DFT results

Crystal; System; Method; Remark; Substrate work function before coating [eV]
clean Cu(100); ordered monolayer of the carboxylic acid C13H26O2 (R-COOH → RCOO* + ½ H2, R = dodecyl), 5.26 molecules/nm², 2 per cell; optB88-vdW on rev-vdW-DF2 geometries; "not checked against measurements; noisy by about 0.05 eV"; 4.85
clean Mo(110); ordered monolayer of the phosphonic acid C12H24F3O3P (R-PO(OH)2 → RPO3H* + ½ H2, R = 12,12,12-trifluorododecyl), 4.77 molecules/nm², 1 per cell; optB88-vdW on rev-vdW-DF2 geometries; "not checked against measurements; noisy by about 0.05 eV"; 4.85
clean Ru(0001); ordered monolayer of the phosphonic acid C12H27O3P (R-PO(OH)2 → RPO3* + H2, R = dodecyl), 4.54 molecules/nm², 2 per cell; optB88-vdW on rev-vdW-DF2 geometries; "not checked against measurements; noisy by about 0.05 eV"; 5.32
clean Ta(110); ordered monolayer of the thiol C10H5F17S (R-SH → RS* + ½ H2, R = 1H,1H,2H,2H-perfluorodecyl), 3.26 molecules/nm², 1 per cell; optB88-vdW on rev-vdW-DF2 geometries; "not checked against measurements; noisy by about 0.05 eV"; 4.97
bare Au(111); ordered monolayer of the thiol C2H6S (R-SH → RS* + ½ H2, R = ethyl), 3.92 molecules per nm², 2 per cell; rev-vdW-DF2; "not checked against measurements; without the herringbone reconstruction"; 5.49
clean W(110); ordered monolayer of the phosphonic acid C12H11O3P (R-PO(OH)2 → RPO3H* + ½ H2, R = biphenyl-4-yl), 4.04 molecules/nm², 2 per cell; optB88-vdW on rev-vdW-DF2 geometries; "not checked against measurements; noisy by about 0.05 eV"; 5.07
clean Co(0001); ordered monolayer of the phosphonic acid C11H25O3P (R-PO(OH)2 → RPO3H* + ½ H2, R = undecyl), 3.17 molecules/nm², 1 per cell; optB88-vdW on rev-vdW-DF2 geometries; "not checked against measurements; noisy by about 0.05 eV"; 5.24
clean TiN(100); ordered monolayer of the alkyne C14H26 (R-C≡CH → RCC* + ½ H2, R = dodecyl), 4.48 molecules/nm², 2 per cell; optB88-vdW on rev-vdW-DF2 geometries; "not checked against measurements; noisy by about 0.05 eV"; 3.19
clean Ir(111); ordered monolayer of the phosphonic acid C12H27O3P (R-PO(OH)2 → RPO3H* + ½ H2, R = dodecyl), 4.49 molecules/nm², 2 per cell; rev-vdW-DF2; not checked against measurements; 5.78
clean Rh(111); ordered monolayer of the thiol C8H18S (R-SH → RS* + ½ H2, R = octyl), 5.36 molecules/nm², 1 per cell; optB88-vdW on rev-vdW-DF2 geometries; "not checked against measurements; noisy by about 0.05 eV"; 5.46
clean Ag(111); ordered monolayer of the thiol C12H26S (R-SH → RS* + ½ H2, R = dodecyl), 4.63 molecules/nm², 1 per cell; r2SCAN+rVV10 on rev-vdW-DF2 geometries; not checked against measurements; 4.53